Simulation summary

| Crystal | Symmetry | System | Theory | Remark | Result |
|---|---|---|---|---|---|
| ordered Ga0.25Al0.75Sb | P3m1, No. 156 | neutral Al antisite on the Sb site (Al_Sb) (site 4 of 4), 32-atom cell, from the pure elements | vdW-DF2 | doubtful: it includes the strain energy of another functional's geometry | formation enthalpy 1.29 eV |
| Mg2SiO4 | Fddd, No. 70 | (010) facet, 7.0 Å film | HSE06 | - | mean distance to the closest neighbouring atom 1.740 Å; vertical distance between the film's topmost and bottommost nuclei 6.446 Å; closest atom–atom distance 1.609 Å |
| Hf2SnSe5Te | Cm, No. 8 | isolated sheet, 2 layers | MS-PBEl | doubtful: the smearing may have much effect on the result | CBM depth below vacuum 5.33 eV |
| Cr8B3C | P422, No. 89 | - | TPSS | - | electronic density of states near the Fermi level (within about 0.4 eV) 0.829 states/eV per atom |
| Zr3Au3Cu2 | P-62m, No. 189 | (10-10) facet, 17.8 Å film | r²SCAN | - | calculated bandgap energy 0.00 eV |
| Ta2NbMoSe8 | P-6m2, No. 187 | Ta-site Bi (Bi_Ta), 16.7% Bi | r2SCAN+rVV10 | - | unit-cell parameter a 3.468 Å; lattice constant c 25.97 Å; avg. dopant–NN distance (6 neighbors) 2.850 Å; relative change in volume per atom 2.737 % |
| Li4UO5 | I4/m | H substituting for O (next to 5 Li and 1 U), 1 in 20 | HSE06 | - | calculated gap between the highest occupied and lowest unoccupied levels 1.706 eV; total magnetization of the cell 1 Bohr magnetons; max. atomic spin moment ms 0.808 Bohr magnetons |
| Cs3SO4F | P-43m, No. 215 | neutral H interstitial (H_i), 36-atom cell | DSH | doubtful: differences from other cells or methods may come from unequal k-meshes, smearings or other settings | max. atomic spin moment ms 0.804 Bohr magnetons |
| CuSnSb | P3m1 | (11-20) surface, 8.1 Å film | PBEsol | - | mean distance to the closest neighbouring atom 2.596 Å; vertical distance between the film's topmost and bottommost nuclei 5.965 Å; closest atom–atom distance 2.541 Å |
| Mg4Au2Zn | R-3m | neutral Mg vacancy (13-fold site), 28-atom cell | r²SCAN | - | electronic density of states near the Fermi level (within about 0.4 eV) 0.324 states/eV per atom |
| pyrochlore In2Ge2O7 | - | In-site Re (Re_In), 1 in 8 | r²SCAN | doubtful | total magnetization of the cell 0.111 Bohr magnetons; max. atomic spin moment ms 0.073 Bohr magnetons |
| Ca2CuFeO3Se | P4/nmm | (100) surface, 9.5 Å film | r²SCAN | - | surface energy per unit area 0.87 J m⁻² |
| Ag8In | I4/mmm | (100) surface, 17.3 Å film | r2SCAN+D3(BJ)-ATM | doubtful | electronic density of states near the Fermi level (within about 0.2 eV) 0.248 states/eV per atom |
| Mg4AlSn | P4/mmm, No. 123 | (101) facet, 11.6 Å film | vdW-DF-C09 | doubtful: it includes the strain energy of another functional's geometry | surface energy per unit area 0.76 J m⁻² |
| FeIr2 | C2/m, No. 12 | - | r²SCAN | not the ground state | magnetic moment 1.11 μB per atom |
| La5Ru3Ga2 | I2_13, No. 199 | - | r²SCAN | - | unit-cell parameter a 9.902 Å |